DFT results

Compound; System; Method; Average Ti–O_phenol distance [angstrom]; Mean Ti–O_carboxyl distance [angstrom]; Average Ti–O(hydroxide) bond length [angstrom]; Average titanium–water bond length [angstrom]; H-bond count with outer waters (solute as donor); Number of H-bonds accepted by the solute from the outer waters
[Ti(C7H5O3)(OH)(H2O)3]²⁺ complex in water; "octahedral, singlet, ligand bound by 1 carboxyl O and 1 phenolic O, protonated at carboxyl O; ligand, in any protonation state: salicylate"; B3LYP-D4/C-PCM with 12 explicit outer waters; 1.854; 2.075; 1.746; 2.069; 8; 1